Simulation summary

According to HISS, B_Si near the interface of HfO2/SiO2 on Si0.75Ge0.25(001) strained to the lattice constant of Si (7.3 Å into the Si0.75Ge0.25 from interface 1, its upper (001) face against SiO2) (remark: one site in one model; shallow levels aren't counted) has a stable charge from the valence band maximum to the conduction band minimum of Si0.75Ge0.25 of -1 e.
At the TASK level, an O vacancy near the interface of SiO2 on Si-strained Si0.75Ge0.25(110) (0.3 Å deep in a-SiO2, measured from interface 1) (remark: one site in one model; shallow levels aren't counted) shows a stable charge from the valence band maximum to the conduction band minimum of Si0.75Ge0.25 of 0.00 e.
According to DFT-r2SCAN, Ge on Si's site near the interface of pseudomorphic Si0.75Ge0.25 on Si(001) (7.5 Å into the Si from interface 1, Si coordination 4) (remark: one site in one model; shallow levels aren't counted) has a stable charge from the valence band maximum to the conduction band minimum of Si0.75Ge0.25 of 0.00 e.